Compound; Functional; Result
Ge-doped Pd Σ11(113) grain boundary; PBE; "grain boundary formation energy 0.188 J m-2; segregation energy E_seg -0.285 eV per solute; segregation energy of the least strongly bound solute atom -0.285 eV; expansion normal to the grain boundary 0.523 Å"
Al Σ5(310) GB + Y; GGA-PBE; "grain boundary formation energy -0.417 J m-2; ideal work of adhesion 2.06 J m-2; segregation energy of the least strongly bound solute atom -1.41 eV; expansion normal to the grain boundary 1.15 Å"